DFT results

Task: estimate the HSE06 result for Nb2Cr2BaO11 (C2).
Answer: maximum absolute local magnetic moment on Cr (atomic-sphere integration) 0.74 Bohr magnetons

Task: estimate the r2SCAN result for Y6P5Te (C2/m).
Answer: bulk modulus B 86 GPa

Task: estimate the r2SCAN result for ZnRu4Ta3 (P4/mmm).
Answer: bulk modulus B 260 GPa

Q: What does r2SCAN give for ζ-dimanganese nitride?
A: The net magnetization is 0.0 Bohr magnetons per atom.

Task: estimate the r2SCAN+rVV10 shifted to the HSE06 gap result for SnInCl3 (R-3).
Answer: photon energy at which the direct absorption coefficient reaches 1 μm⁻¹ 3.39 eV, calculated E_onset − E_g 0.03 eV, photon energy at which the direct absorption coefficient reaches 10 μm⁻¹ 3.58 eV, α_dir(589 nm) 0.00 per μm and ideal solar cell efficiency η (thickness L = 0.5 μm, direct absorption) 1.7 %

Q: What does r2SCAN+rVV10 give for C15H12ClN3O (P-1)?
A: The carbon 2p occupation number per atom is 2.8, the occupied C 2p band centre relative to the VBM is -4.68 eV, the hydrogen 1s occupation number per atom is 0.7, the occupied H 1s band centre relative to the VBM is -5.40 eV, the oxygen 2p occupation number per atom is 4.6 and the occupied O 2p band centre relative to the VBM is -3.15 eV.

Task: estimate the r2SCAN+U result for SnCu3O4 (I-42m).
Answer: calculated bandgap 0.0 eV

Q: What does r2SCAN give for Al4PdTi3 (P4/mmm)?
A: The imaginary part of the dielectric constant due to interband transitions at 0.5 eV is 59, the imaginary part of the dielectric constant due to interband transitions at 0.75 eV is 43, the imaginary part of the dielectric constant due to interband transitions at 1 eV is 32, the imaginary part of the dielectric constant due to interband transitions at 1.25 eV is 25, the imaginary part of the dielectric constant due to interband transitions at 1.5 eV is 23 and the imaginary part of the dielectric constant due to interband transitions at 2 eV is 18.

Q: What does r2SCAN give for AlAg6Y2 (P-3m1)?
A: The imaginary part of the dielectric constant due to interband transitions at 3 eV is 4.2 and the imaginary part of the dielectric constant due to interband transitions at 5 eV is 7.1.

Q: What does r2SCAN give for In2TeO6 (P42/mnm)?
A: The in-plane electron effective mass m*_ab is 0.25 m_e and the electron effective mass along [001] is 0.21 m_e.

Task: estimate the r2SCAN result for YCaLi2F8 (I-4).
Answer: μ_0M_s 0.080 T and spin polarization at E_F -100 %

Task: estimate the r2SCAN+rVV10 result for K4La3NpSe8 (R-3m).
Answer: net magnetization 0.2 Bohr magnetons per atom

Q: What does r2SCAN shifted to the HSE06 gap give for MoZnCa2N4 (Pmn2_1)?
A: The real part of the refractive index for E ∥ a at 589 nm is 2.63, the index of refraction along b at a wavelength of 589 nm is 2.47 and the refractive index along the c axis at 589 nm is 2.52.

Task: estimate the GW (G0W0@r2SCAN) result for barium ditelluride (I4/mcm).
Answer: calculated bandgap 1.6 eV

Task: estimate the r2SCAN result for Sc2GeS4 (Pnma).
Answer: hole eff. mass (b direction) 0.38 m_e, hole effective mass along [001] 0.57 m_e and m_h* along a 1.8 m_e

Task: estimate the r2SCAN result for SnPd2Y2 (C2/c).
Answer: imaginary part of the dielectric constant due to interband transitions at 3 eV 8.2 and imaginary part of the dielectric constant due to interband transitions at 5 eV 7.7

Q: What does r2SCAN+rVV10 give for C8H12FeK2N12 (R-3)?
A: The nitrogen 2p occupation number per atom is 3.9, the occupied N 2p band centre relative to the VBM is -4.50 eV, the hydrogen 1s occupation number per atom is 0.5 and the occupied H 1s band centre relative to the VBM is -8.48 eV.

Task: estimate the r2SCAN+U result for FeSnWO6 (C2/c).
Answer: hole eff. mass (b direction) 12 m_e and hole effective mass along [001] 26 m_e

Task: estimate the r2SCAN result for Ga3Pd2Sr (Cmcm).
Answer: absorption cross section per unit volume of a small sphere in water from 400 to 700 nm 19 μm²/μm³ and absorption cross section per unit volume of a small sphere in water from 700 to 1350 nm 6.5 μm²/μm³

Q: What does r2SCAN give for Re2Eu5O12 (C2/m)?
A: The formation energy from the elements is -2.8 eV per atom.

Task: estimate the r2SCAN result for Ir2NiMg8 (C2/m).
Answer: imaginary part of the dielectric constant due to interband transitions at 3 eV 13 and imaginary part of the dielectric constant due to interband transitions at 5 eV 3.1

Task: estimate the r2SCAN result for NbHf3O (Pm-3m).
Answer: modulus of rigidity 80.6 GPa, elastic modulus 207 GPa, Poisson's ratio (μ) 0.29, ρ_calc 12.2 g/cm³, bulk modulus (K) 162 GPa and universal anisotropic index 0.60

Task: estimate the r2SCAN result for Au2Pd6BP (R-3).
Answer: elastic stiffness constant C15 16.8 GPa

Q: What does r2SCAN give for MgK6O4 (P6_3mc)?
A: The average QTAIM atomic volume of K is 19.5 Å^3, the average QTAIM atomic volume of Mg is 5.2 Å^3 and the average QTAIM atomic volume of O is 19.9 Å^3.